Simulation summary

compound  space group  theory  shear modulus G [GPa]  Young's modulus E [GPa]
ReBe4Cd3Sn8P16  I-4  r2SCAN meta-GGA  38  96
TiTa4W3 intermetallic  R3m  r2SCAN meta-GGA  75  204
Al4SnO7  C2/c  r²SCAN+rVV10  33  90
bismuth indium selenide (Bi2In2Se5)  P-3m1  r²SCAN+rVV10  17  43
zirconium platinum nitride (Zr4Pt2N)  Fd-3m  r2SCAN meta-GGA  78  204
Hf4GeC2  Cmcm  r²SCAN+rVV10  114  285
SrNiTeO6  P312  r²SCAN+U+rVV10  56  144
manganese germanide (Mn2Ge)  P6_3/mmc  r2SCAN meta-GGA  45  115
Hf2Co3Ni4 intermetallic  C2/m  r2SCAN meta-GGA  82  216
RaAg intermetallic  P6_3/mmc  r²SCAN+rVV10  7  18
indium aluminum arsenide (In7AlAs8)  F-43m  r2SCAN meta-GGA  30  78
thallium niobium oxide (Tl3NbO4)  Imm2  r2SCAN meta-GGA  12  31